Computed values

We ran DFT-LDA on RuSc₂Mg [P4/mmm] (remark: doubtful: it includes the strain energy of another functional's geometry) and found that its formation energy is -0.38 eV/atom.

When Ta6CrOsRu4 [Immm] is calculated with HSE06 hybrid DFT, the formation energy is -0.40 eV/atom.

We ran TM on CuAuAs₂O₂Se₂ [P4̄m2] and found that its formation energy is -0.30 eV/atom.

When Cr₂Ca₆O [Fm3̄m] is calculated with DFT (PBEsol) (remark: not the ground state), the formation energy is -0.22 eV/atom.

We ran r2SCAN meta-GGA on NbHfN [P4/nmm] and found that its formation energy is -1.24 eV/atom.

We ran WC on LuCaLiF₆ [P3] and found that its formation energy is -3.92 eV/atom.

When SnIn₃Cu₈ [R3m] is calculated with DFT (PBEsol), the formation energy is -0.02 eV/atom.

When ZrPd2Ga [Fm-3m] is calculated with DFT (PBEsol), the formation energy is -0.76 eV/atom.